First-principles data

| Compound | Symmetry | System | Method | Remark | Result |
|---|---|---|---|---|---|
| SiFI2 on MnP-type RhSi(011), Si-terminated, in the b < a < c axis setting | - | - | r2SCAN+rVV10//rev-vdW-DF2 | the same calculation in rev-vdW-DF2 missed its lab check; some starts fell apart, so it may be short-lived | E_f (vs. HF(g), SiH4(g), HI(g), H2(g)) -4.41 eV |
| CdTe (cadmium telluride) | F-43m, No. 216 | Mn substituting for Cd at the (111) coherent twin boundary, ortho-twin, in the 0 charge state | HSE06 on r2SCAN geometries | not checked against measurements | E_seg at the site nearest the fault plane, negative for binding -0.001 eV |
| reaction Ta((CH3)3CNH)(NH3)* → Ta((CH3)3CNH)(NH2)* + H* on N-terminated ε-TaN(10-11) | - | - | rev-vdW-DF2 | this method puts whole depositions too far uphill | energy change of the surface reaction, each species adsorbed on its own -1.45 eV |
| amorphous Si3N4 surface with 4.3 NH2 nm⁻² and 4.3 NH nm⁻² | - | Mo(CO)6 adsorbed on a full inhibitor layer of 2,2,6,6-tetramethyl-3,5-heptanedione (enol) (bound by Hthd + NH2* → C11H19O2* + NH3; 1.7 per nm²), less one molecule per cell,, 1.16 nm² surface unit cell | transition-state theory on rev-vdW-DF2//r2SCAN+rVV10 | not checked against measurements; one patch of a glass that a learned potential made; the reference layer relaxed to a lower form; the slab has a lower form; with estimated vibrations | Arrhenius activation energy Ea,des for desorption of the intact molecule, T = 250 °C 0.40 eV; log10 of the first-order rate constant for molecular desorption in s⁻¹ at 150 °C 11.6; log10 of the first-order rate constant for molecular desorption in s⁻¹ at 250 °C 12.6 |